DFT results

Q: What does r2SCAN on HSE06 geometries give for substitutional C on the Si site in α-quartz O2Si (charge +1, spin 1/2, about C1 symmetry, nucleus: Si with 4 O at 1.61 to 1.62 Å, 4.15 Å from the atom with the most spin)?
A: The ∫(ρ↑ − ρ↓) dV over the atom's Voronoi cell is 0.000 electrons.

Q: What does r2SCAN on HSE06 geometries give for a vacancy on the C sublattice adjacent to substitutional Mg on the Si site in 4H-CSi (#186) (4H polytype, charge -1, spin 1/2, on the hexagonal site of C and the quasi-cubic site of Si, about Cs symmetry, nucleus: C with 4 Si at 1.88 to 1.91 Å, 1.88 Å from the atom with the most spin)?
A: The ∫(ρ↑ − ρ↓) dV over the atom's Voronoi cell is 0.049 electrons.

Task: estimate the DD-PBE0 on HSE06 geometries result for N on O's site next to a vacancy of O in HfO2 (Pca21) (charge 0, spin 1/2, on the O site with 3 Hf at a mean 2.10 Å and the O site with 4 Hf at a mean 2.18 Å, about C1 symmetry, nucleus: Hf with 6 O at 2.10 to 2.21 Å, with the most spin) (remark: the electron may be partly the host's own).
Answer: ∫(ρ↑ − ρ↓) dV over the atom's Voronoi cell 0.283 electrons

Q: What does PBEsol on HSE06 geometries give for an Au interstitial in c-Si (charge 0, spin 1/2, about Td symmetry, nucleus: Au with 10 Si at 2.49 to 2.79 Å, part of the defect and with the most spin) (remark: this charge is never the stable one; probably depends on the cell's size)?
A: The ∫(ρ↑ − ρ↓) dV over the atom's Voronoi cell is 0.102 electrons.

Task: estimate the r2SCAN on HSE06 geometries result for interstitial O in β-Si3N4 (P63/m) (charge -1, spin 1/2, about Cs symmetry, nucleus: Si with 4 N at 1.72 to 1.74 Å, 2.82 Å from the atom with the most spin, mean of 2 alike) (remark: this charge is never the stable one).
Answer: ∫(ρ↑ − ρ↓) dV over the atom's Voronoi cell -0.001 electrons

Task: estimate the HSE06 result for substitutional N on the Si site in zinc-blende Si0.5Ge0.5 (#216) (an ordered alloy, charge 0, spin 1/2, about Td symmetry, nucleus: Ge with 4 Si at 2.40 to 2.41 Å, 8.05 Å from the atom with the most spin, mean of 12 alike).
Answer: ∫(ρ↑ − ρ↓) dV over the atom's Voronoi cell 0.004 electrons and net s-electron spin within the atom's projector augmented-wave sphere 0.001 electrons

Q: What does PBEsol on HSE06 geometries give for substitutional P on the Si site in sinoite (N2OSi2) (charge -2, spin 1/2, about C1 symmetry, nucleus: Si with 1 O at 1.63 Å and 3 N at 1.72 to 1.76 Å, 3.13 Å from the atom with the most spin) (remark: this charge is never the stable one)?
A: The ∫(ρ↑ − ρ↓) dV over the atom's Voronoi cell is 0.007 electrons.